Formula & Symmetry & System & Functional & Wavenumber below which vibrational modes carry 50% of the heat current [cm^-1] & Wavenumber below which vibrational modes carry 90% of the heat current [cm^-1] \\
\hline
Cu$_{3}$TaSe$_{3}$S & R3m & at 600 K & DFT (r2SCAN) & 32 & 65 \\
BaSrTe2 & R-3m & at 600 K & r2SCAN+rVV10 & 51 & 88 \\
YCuS$_{2}$ & P2$_{1}$2$_{1}$2$_{1}$ & at 300 K & DFT (r2SCAN) & 41 & 128 \\
Ag2Ga2Te3Se & C2 & at 300 K & r2SCAN+rVV10 & 26 & 81 \\
La$_{3}$NS$_{3}$ & Pnma & at 600 K & DFT (r2SCAN) & 49 & 143 \\
rock salt TbN & - & at 300 K & DFT (r2SCAN) & 114 & 324 \\
BaY2O4 & Fd-3m & at 600 K & DFT (r2SCAN) & 55 & 155 \\
CeCrS$_{3}$ & Pnma & at 300 K & DFT (r2SCAN) & 61 & 171 \\
double perovskite Sr$_{2}$DyNbO$_{6}$ & - & at 300 K & DFT (r2SCAN) & 61 & 177 \\
Nb$_{2}$NiSe$_{2}$S$_{4}$ & C2/m & at 600 K & r2SCAN+rVV10 & 55 & 138 \\
MgIn2TiO6 & R3 & at 300 K & DFT (r2SCAN) & 66 & 115 \\
Cd$_{2}$Mn$_{3}$O$_{8}$ & C2/m & at 300 K & r2SCAN+U & 64 & 243 \\
CmHBr$_{2}$ & P6$_{3}$/mmc & at 300 K & r2SCAN+rVV10 & 54 & 97 \\
BaB$_{4}$Se$_{7}$ & Pmn2$_{1}$ & at 300 K & DFT (r2SCAN) & 44 & 183 \\
monoclinic wolframite-type CuWO$_{4}$ & - & at 600 K & DFT (r2SCAN) & 73 & 368 \\
Y$_{4}$TeSe$_{5}$ & C2/m & at 600 K & r2SCAN+rVV10 & 45 & 127 \\